Computed values

1. Cd2SSe (space group P-4m2), +4.5% biaxial strain in the (001) plane: PBEsol volume 26.9 Å³ per atom
2. BaFe4Sb12 (space group Im-3): PBE (remark: doubtful: it includes the strain energy of another functional's geometry) formation energy -0.07 eV per atom
3. potassium sodium chromium selenide (KNaCr<sub>2</sub>Se<sub>4</sub>) (space group C2/m), moments aligned ferromagnetically: vdW-DF-cx formation energy -0.86 eV per atom
4. magnesium mercury zinc selenide (Mg<sub>3</sub>Hg<sub>3</sub>Zn<sub>2</sub>Se<sub>8</sub>) (space group Cmm2): PET-OMat-S (machine-learned potential) (remark: without LO-TO splitting) highest zone-center phonon 294 cm⁻¹
5. tin zinc oxide (SnZnO<sub>2</sub>) (space group P4mm): LDA+U (remark: doubtful) electron effective mass 0.33 electron masses
6. Y2V17B3 (space group R-3m): PBE magnetic moment 0.00 μB per atom
7. B3 BeS: PBEsol (remark: without LO-TO splitting) highest zone-center phonon 576 cm⁻¹
8. trigonal In<sub>4</sub>S<sub>2</sub>SeTe (space group P3m1): PBEsol+D3(BJ) (remark: doubtful: the gap is so narrow that the bands may be crossed or inverted) theoretical band gap 0.09 eV
9. In2AlN3 (space group P3m1): PBEsol lattice constant a 3.377 Å, lattice constant c 8.366 Å, density 6.003 g/cm³, mean distance to the nearest neighbour 2.017 Å
10. yttrium aluminum oxide (YAlO<sub>3</sub>) (space group R32): GW (G₀W₀@PBEsol) theoretical band gap 6.18 eV
11. ordered In<sub>0.5</sub>Al<sub>0.5</sub>P (space group P3m1), +0.5% (0001) biaxial strain: PBE lowest optical phonon at the zone centre (negative if imaginary) 47.51 cm⁻¹
12. S2Te2VW (space group P3m1, #156): r²SCAN+rVV10 density of states at the Fermi level 0.193 states/eV per atom, spin polarisation near the Fermi level -50.26 %, largest spin moment on one atom 0.935 μB
13. In-Ga compound In<sub>2</sub>Ga (space group P-62m): PBE volume 24.8 Å³ per atom
14. F<sub>7</sub>K<sub>2</sub>Mn<sub>2</sub>Rb (space group I4/mmm), +1.5% biaxial strain in the (001) plane, other dimensions held: vdW-DF (remark: not the ground state) magnetic moment 0.83 μB per atom
15. gadolinium platinum silicide (GdPt<sub>3</sub>Si) (space group P4/nmm): PBE+U formation energy -0.81 eV per atom
16. Al<sub>3</sub>PN<sub>2</sub> (space group Cmc2<sub>1</sub>): PBE theoretical smallest direct gap 2.602 eV
17. ordered HgSe<sub>0.5</sub>Te<sub>0.5</sub> (space group P3m1): PBE density 7.438 g/cm³, mean distance to the nearest neighbour 2.759 Å, lattice constant a 4.573 Å, lattice constant c 7.494 Å, mean distance from the Hg site to its 4 nearest neighbours 2.805 Å
18. lead hafnium titanium oxide (Pb<sub>2</sub>HfTiO<sub>6</sub>) (space group R3m): PBE hole mass (harmonic mean over directions) 0.592 m_e
19. aluminum indium nitride (Al<sub>2</sub>InN<sub>3</sub>) (space group P-3m1): HSEsol theoretical smallest direct gap 4.217 eV
20. potassium titanium vanadium oxide (K<sub>2</sub>Ti<sub>6</sub>V<sub>2</sub>O<sub>17</sub>) (space group C2/m): PBE+U largest spin moment on one atom 1.020 μB
21. TiTaGeSi<sub>3</sub> (space group C222): PBEsol density of states within about 0.4 eV of the Fermi level 0.298 states/eV per atom
22. AlTaN<sub>2</sub>O (space group Fmmm): PBE formation energy -0.89 eV per atom
23. magnesium cadmium zinc oxide (MgCdZn<sub>2</sub>O<sub>4</sub>) (space group Amm2), +1.6% uniaxial deformation along [010], cell otherwise fixed: LDA theoretical band gap 0.64 eV
24. tantalum vanadium nitride (TaVN<sub>2</sub>) (space group P-6), P = 3 GPa: r2SCAN density of states within about 0.4 eV of the Fermi level 0.221 states/eV per atom